ZnNi$_2$GeO$_5$ [No. 5] by r2SCAN+U → largest atomic moment 1.69 μB, magnetisation 0.00 T, lead of parallel spins over the best other order -51 meV per magnetic atom